crystal; case; method; remark; Ns↑ − Ns↓ in the atom's PAW sphere [electrons]; p-orbital spin population in the atom's PAW sphere [electrons]; d contribution to the atomic spin moment inside the PAW sphere [electrons]
InGaZnO₄ (amorphous, low density, 4.75 g/cm³); "In atom (neighbours O at 2.07, 2.11 and 2.12 Å; nearest metal Ga at 2.96 Å; 1.72 Å from the defect) with the most spin in its sphere at an O vacancy with one H 4.1 Å away (charge 0; as H on metal; the missing O was bonded to 1 In and 2 Ga; the metals nearest to the vacant site are In at 1.7 Å, Ga at 2.3 Å, Zn at 2.3 Å, Zn at 3.8 Å and Ga at 3.8 Å)"; r2SCAN; "a learned potential made the glass; this form is never the stable one in HSE06"; 0.172; 0.097; 0.000